At the r²SCAN level, Sc5Si3 (I4/mcm) shows a resistivity times mean free path along worst axis of 36.6 ×10⁻¹⁶ Ω m² and a spin polarisation of current of 10 %.